Calculated properties

compound  space group  case  theory  remark  result
monoclinic ordered Sc$_2$Te$_{1.5}$Se$_{1.5}$  #5  -  B1WC  doubtful: it includes the strain energy of another functional's geometry  energy of mixing from Sc2Te3 and Sc2Se3 in the R-3c structure 34.62 meV/atom
orthorhombic PtTe$_5$  #65  (100) surface, slab thickness = 8.2 Å  r2SCAN meta-GGA  doubtful  density of states within about 0.2 eV of the Fermi level 0.589 states/eV per atom
perovskite GaO$_3$Y  #62  selenium-for-oxygen substitution (4-fold site), on 1 of 24 sublattice sites  optB86b-vdW  -  calculated widest gap near the Fermi level 3.013 eV; calculated gap between filled and empty levels 3.013 eV
tetragonal AgBi$_4$Pd$_3$Sr$_2$  #115  neutral palladium vacancy (5-fold site), relative to the pure elements, supercell of 30 atoms  DFT (PBEsol)  -  formation energy 0.59 eV
hexagonal CaCu$_6$Y$_2$  #191  neutral copper vacancy, relative to the pure elements, supercell of 27 atoms  PET-MAD-S 1.6 (machine-learned potential)  -  formation energy 0.75 eV
orthorhombic BiO$_3$V  #62  (100) surface, slab thickness = 5.6 Å  r2SCAN meta-GGA  -  ionization energy 3.83 eV
Mg4Sc5Al  P4/mmm  Cd substituting for Mg (14-fold site), 1 in 16  r2SCAN meta-GGA  -  density of states within about 0.4 eV of the Fermi level 0.861 states/eV per atom
chalcopyrite CuAlSe2  I-42d  Te substituting for Cu, 1 in 8  r2SCAN meta-GGA  -  net spin moment of the cell 0.997 μB; largest spin moment on one atom 0.245 μB
BeCuGaSe3  Cm  -  DFT (PBEsol)  -  formation energy -0.55 eV/atom
Sr2Rh5Sb4  Fmmm  Ge substituting for Sb, 1 in 12  DFT (PBEsol)  -  substitution energy -0.42 eV
monoclinic B$_2$CS$_3$Zr$_6$  #12  -  BEEF-vdW  -  density of states within about 0.4 eV of the Fermi level 0.346 states/eV per atom
MnSe  R-3m  neutral Se vacancy (site 1 of 2), 24-atom cell  MS1  not the ground state  density of states within about 0.4 eV of the Fermi level 0.635 states/eV per atom; spin polarisation near the Fermi level -3.53 %; net spin moment of the cell 51.32 μB; largest spin moment on one atom 4.270 μB
monoclinic AlNi$_2$P  #14  (010) surface, slab thickness = 8.2 Å  HSE06 hybrid DFT  -  density of states within about 0.2 eV of the Fermi level 0.283 states/eV per atom
ZrTi5NbBi  Amm2  -  PET-OMat-S (machine-learned potential)  -  formation energy -0.03 eV/atom
tetragonal ordered Sr$_{0.75}$Ca$_{0.25}$S  #123  (110) surface, slab thickness = 11.8 Å  r2SCAN meta-GGA  -  calculated smallest direct gap 2.953 eV
monoclinic C$_2$CrSc$_2$  #12  (001) surface, slab thickness = 5.5 Å  r2SCAN meta-GGA  -  density of states within about 0.2 eV of the Fermi level 0.665 states/eV per atom
ZrNb3C2N2  P4/mmm  -  SG4  doubtful: it includes the strain energy of another functional's geometry  formation energy -1.05 eV/atom
orthorhombic Se$_2$TeZn$_3$  #44  iodine-for-selenium substitution, on 1 of 10 sublattice sites  DFT (PBEsol)  -  substitution energy 1.68 eV
trigonal As$_2$Ga$_3$In$_3$Sb$_4$  #156  neutral gallium vacancy (site 3 of 3), 36-site supercell  r2SCAN+D4  doubtful  net spin moment of the cell 0.410 μB; largest spin moment on one atom 0.063 μB
tetragonal Au$_4$InSrZn  #119  neutral interstitial oxygen, relative to the pure elements, supercell of 28 atoms  r2SCAN meta-GGA  -  formation energy -1.29 eV
rhombohedral S$_3$Zr$_2$  #148  neutral interstitial hydrogen, 40-atom cell, Zr-rich growth conditions  vdW-DF3-opt1  doubtful: it includes the strain energy of another functional's geometry  formation energy 0.38 eV
hexagonal BaGe$_2$YZn$_2$  #194  -  SG4  -  density of states within about 0.4 eV of the Fermi level 0.521 states/eV per atom
monoclinic F$_6$Ge$_2$Pb  #12  neutral fluorine vacancy (site 1 of 2), 36-site supercell  DSH  doubtful  calculated widest gap near the Fermi level 3.054 eV
CuF3  -  Br substituting for F in a sheet, 1 in 24  r2SCAN+D4  doubtful  electron affinity 8.43 eV